Simulation summary

compound; symmetry; functional; formation energy [eV/atom]
Ac-Mg-Ag compound Ac2MgAg; Fm-3m; r²SCAN; -0.1
LiAsTeS; C2; r2SCAN+D4; -0.6
Tl2SnTe2 (thallium tin telluride); P1; r2SCAN+rVV10; -0.3
VBO3 (vanadium(III) borate); C2/m; GGA-PBE; -2.2
cubic spinel zinc orthogermanate; -; GGA-PBE; -1.5
TlLaSe2 (thallium lanthanum selenide); Fd-3m; r2SCAN+rVV10; -1.6
Cr3Ru3SiP2; P-62m; GGA-PBE; -0.4
Y3FeO6 (yttrium iron oxide); R3; r²SCAN; -3.2